Computed values

When the (0 0 1) face of Y2NiF8 in C2/m, #12 (8.6 Å film) is calculated with PBEsol+U, the largest atomic spin magnetic moment is 1.783 μ_B.
When neutral hydrogen in an interstitial position (H(i)) in BaSrFeO4 in Cmcm, #63 (28-atom cell) is calculated with DFT (r2SCAN), the largest atomic spin magnetic moment is 3.710 μ_B.
When NaMn3O6 in C2/m is calculated with HISS, the largest atomic spin magnetic moment is 2.830 μ_B.
When RbFeO6I in P312, #149 is calculated with DFT (r2SCAN), the largest atomic spin magnetic moment is 1.734 μ_B.
We ran B1WC on Cs2CdNiF6 in Fm-3m (remark: not the ground state) and found that its largest atomic spin magnetic moment is 1.758 μ_B.
We ran optB86b-vdW on lanthanum replacing barium (La(Ba)) (5-fold site) in Ba2OFAt in C2/m, #12 (1 in 12) (remark: doubtful: the result may have an error that comes from the set-up or the analysis) and found that its largest atomic spin magnetic moment is 0.089 μ_B.
We ran DFT (r2SCAN) on a neutral vacancy on the nitrogen sublattice (V(N)) (site 1 of 3) in Sr2LaNbN4 in Pmn21, #31 (32-atom cell) (remark: doubtful: differences from other cells or methods may come from unequal k-meshes, smearings or other settings) and found that its largest atomic spin magnetic moment is 0.039 μ_B.
When the (1 0 0) face of CsVS3 in P-1, #2 (10.3 Å film) is calculated with hybrid DFT (HSE06), the largest atomic spin magnetic moment is 1.313 μ_B.